Zn₇Mo (space group Fm3̄m), hole transport / r2SCAN+SOC (remark: The undoped crystal's own electrons and holes change the coefficient by 10 μV/K or more up to 10²¹ per cm³ at 300 K, up to 10²¹ at 600 K and up to 10²¹ at 900 K, and the second set's often at heavier doping and lower temperature too. Those values hang on the overlap, and on giving electrons and holes the same relaxation time. HSE06 gives these bands no gap) / Seebeck coefficient at room temperature and a carrier concentration of 1e+18 cm⁻³: 2 μV/K / Seebeck coefficient at room temperature and a carrier concentration of 1e+19 cm⁻³: 2 μV/K / Seebeck coefficient at room temperature and a carrier concentration of 1e+20 cm⁻³: 2 μV/K / Seebeck coefficient at room temperature and a carrier concentration of 1e+21 cm⁻³: 2 μV/K
PtCs₃H₅ (space group P4/mbm), hole transport / r2SCAN+SOC / Seebeck coefficient at room temperature and a carrier concentration of 1e+18 cm⁻³: 458 μV/K / Seebeck coefficient at room temperature and a carrier concentration of 1e+19 cm⁻³: 264 μV/K / Seebeck coefficient at room temperature and a carrier concentration of 1e+20 cm⁻³: 100 μV/K / Seebeck coefficient at room temperature and a carrier concentration of 1e+21 cm⁻³: 27 μV/K
BaP₄Te₂ (space group Pnma), n-type carriers / r2SCAN+SOC / Seebeck coefficient at room temperature and a carrier concentration of 1e+18 cm⁻³: -430 μV/K / Seebeck coefficient at room temperature and a carrier concentration of 1e+19 cm⁻³: -240 μV/K / Seebeck coefficient at room temperature and a carrier concentration of 1e+20 cm⁻³: -102 μV/K / Seebeck coefficient at room temperature and a carrier concentration of 1e+21 cm⁻³: -48 μV/K
zirconium oxydifluoride (space group Pca2₁), hole transport / HSE06+SOC / Seebeck coefficient at room temperature and a carrier concentration of 1e+18 cm⁻³: 654 μV/K / Seebeck coefficient at room temperature and a carrier concentration of 1e+19 cm⁻³: 455 μV/K / Seebeck coefficient at room temperature and a carrier concentration of 1e+20 cm⁻³: 258 μV/K / Seebeck coefficient at room temperature and a carrier concentration of 1e+21 cm⁻³: 94 μV/K
Ca5Nb4O15 (space group P-3m1), holes / r2SCAN+SOC / Seebeck coefficient at room temperature and a carrier concentration of 1e+18 cm⁻³: 660 μV/K / Seebeck coefficient at room temperature and a carrier concentration of 1e+19 cm⁻³: 464 μV/K / Seebeck coefficient at room temperature and a carrier concentration of 1e+20 cm⁻³: 285 μV/K / Seebeck coefficient at room temperature and a carrier concentration of 1e+21 cm⁻³: 162 μV/K
CuYBaTeSe₂ (space group Cmcm), n-type carriers / r2SCAN+SOC (remark: The undoped crystal's own electrons and holes change the coefficient by 10 μV/K or more up to 10¹⁸ per cm³ at 900 K, and the second set's often at heavier doping and lower temperature too. Those values hang on the gap, and on giving electrons and holes the same relaxation time. r2SCAN usually makes a gap too narrow. HSE06 gives these bands a gap of 1.32 eV) / Seebeck coefficient at room temperature and a carrier concentration of 1e+18 cm⁻³: -453 μV/K / Seebeck coefficient at room temperature and a carrier concentration of 1e+19 cm⁻³: -259 μV/K / Seebeck coefficient at room temperature and a carrier concentration of 1e+20 cm⁻³: -94 μV/K / Seebeck coefficient at room temperature and a carrier concentration of 1e+21 cm⁻³: -23 μV/K
BaCa2Y6O12 (space group P-6), electrons / r2SCAN+SOC / Seebeck coefficient at room temperature and a carrier concentration of 1e+18 cm⁻³: -544 μV/K / Seebeck coefficient at room temperature and a carrier concentration of 1e+19 cm⁻³: -348 μV/K / Seebeck coefficient at room temperature and a carrier concentration of 1e+20 cm⁻³: -169 μV/K / Seebeck coefficient at room temperature and a carrier concentration of 1e+21 cm⁻³: -13 μV/K
scandium(III) carbonate (space group I2₁3), hole transport / HSE06+SOC (remark: The holes are so heavy that they may hop rather than move in bands, which the calculation assumes) / Seebeck coefficient at room temperature and a carrier concentration of 1e+18 cm⁻³: 821 μV/K / Seebeck coefficient at room temperature and a carrier concentration of 1e+19 cm⁻³: 623 μV/K / Seebeck coefficient at room temperature and a carrier concentration of 1e+20 cm⁻³: 424 μV/K / Seebeck coefficient at room temperature and a carrier concentration of 1e+21 cm⁻³: 226 μV/K
CaBa₂SeO₆ (space group Fm3̄m), hole transport / HSE06+SOC / Seebeck coefficient at room temperature and a carrier concentration of 1e+18 cm⁻³: 758 μV/K / Seebeck coefficient at room temperature and a carrier concentration of 1e+19 cm⁻³: 560 μV/K / Seebeck coefficient at room temperature and a carrier concentration of 1e+20 cm⁻³: 364 μV/K / Seebeck coefficient at room temperature and a carrier concentration of 1e+21 cm⁻³: 177 μV/K
anorthite (CaAl2Si2O8) (space group P-1), holes / HSE06+SOC (remark: The holes are so heavy that they may hop rather than move in bands, which the calculation assumes) / Seebeck coefficient at room temperature and a carrier concentration of 1e+18 cm⁻³: 733 μV/K / Seebeck coefficient at room temperature and a carrier concentration of 1e+19 cm⁻³: 534 μV/K / Seebeck coefficient at room temperature and a carrier concentration of 1e+20 cm⁻³: 336 μV/K / Seebeck coefficient at room temperature and a carrier concentration of 1e+21 cm⁻³: 146 μV/K
hexagonal lanthanum trihydroxide (space group P6₃/m), n-type carriers / r2SCAN+SOC / Seebeck coefficient at room temperature and a carrier concentration of 1e+18 cm⁻³: -433 μV/K / Seebeck coefficient at room temperature and a carrier concentration of 1e+19 cm⁻³: -240 μV/K / Seebeck coefficient at room temperature and a carrier concentration of 1e+20 cm⁻³: -85 μV/K / Seebeck coefficient at room temperature and a carrier concentration of 1e+21 cm⁻³: -20 μV/K
dilithium peroxide (space group P6̄2m), hole transport / HSE06+SOC / Seebeck coefficient at room temperature and a carrier concentration of 1e+18 cm⁻³: 659 μV/K / Seebeck coefficient at room temperature and a carrier concentration of 1e+19 cm⁻³: 462 μV/K / Seebeck coefficient at room temperature and a carrier concentration of 1e+20 cm⁻³: 270 μV/K / Seebeck coefficient at room temperature and a carrier concentration of 1e+21 cm⁻³: 106 μV/K